Computed values

Pd₇InSi₂ (I4/mmm), neutral Va_Pd defect
functional: DFT (r2SCAN)
change of the net moment by a vacancy: 0.00 μB

Sc₅Rh₂Ga₄ (Pbam), neutral Va_Sc defect
functional: DFT (r2SCAN)
change of the net moment by a vacancy: 0.00 μB

La₂W₁₉O₅₇ (P1̄), neutral Va_O defect
functional: r2SCAN+U
change of the net moment by a vacancy: 0.16 μB

CaLaCrTiO₆ (Pc), neutral Va_O defect
functional: r2SCAN+U
change of the net moment by a vacancy: 0.00 μB

AlTi₃N₂ MAX phase, neutral Va_N defect
functional: DFT (r2SCAN)
change of the net moment by a vacancy: 0.00 μB

X2-Sc₂SiO₅, neutral Va_O defect
functional: DFT (r2SCAN)
change of the net moment by a vacancy: 0.00 μB

Sc₂Hf₃N₄ (P3̄m1), neutral Va_N defect
functional: DFT (r2SCAN)
change of the net moment by a vacancy: 0.00 μB

NbPt₃ (I4/mmm), neutral Va_Nb defect
functional: DFT (r2SCAN)
change of the net moment by a vacancy: 0.00 μB

Cu3InTe4 (I-42m), neutral In vacancy
functional: DFT (r2SCAN)
change of the net moment by a vacancy: 0.00 μB

ordered ZnTe₀.₅Se₀.₅ (R3m), neutral Va_Zn defect
functional: r2SCAN+rVV10
change of the net moment by a vacancy: 0.00 μB

Cu₂MgO₄ (I4₁/a), neutral Va_O defect
functional: DFT (r2SCAN)
change of the net moment by a vacancy: 0.00 μB

NaCrSi₂O₆ (C2/c), neutral Va_Cr defect
functional: r2SCAN+U
change of the net moment by a vacancy: -6 μB

ramsayite (Na₂Ti₂Si₂O₉), neutral Va_O defect
functional: r2SCAN+U
change of the net moment by a vacancy: 2 μB

Fe₆Ga₂Al (C2/m), neutral Va_Fe defect
functional: DFT (r2SCAN)
change of the net moment by a vacancy: -2.2 μB

CaZrO3 (R3c), neutral Zr vacancy
functional: DFT (r2SCAN)
change of the net moment by a vacancy: 0.00 μB

Al₂SiSe (I4̄2d), neutral Va_Al defect
functional: DFT (r2SCAN)
change of the net moment by a vacancy: 0.00 μB